## amorphous InGaZnO4 (cooled at 3 K/ps), O vacancy holding one H (charge 0; as H on metal; the missing O was bonded to 1 In, 1 Ga and 2 Zn; nearest metals Ga at 2.0 Å, In at 2.1 Å, Zn at 2.1 Å, Ga at 2.9 Å and Zn at 3.3 Å)
HSE06 on r²SCAN geometries results
remark: not checked against measurements; a learned potential made the glass; this form is never the stable one in HSE06
square root of the second central moment of the full EPR spectrum due to In, Ga and H hyperfine interactions: 87.9 mT
standard deviation of the full EPR spectrum due to In, Ga and H hyperfine splittings excluding the largest-contributing nucleus: 48.6 mT
effective fraction of the ~170-atom cell over which the spin is delocalised (participation ratio): 0.043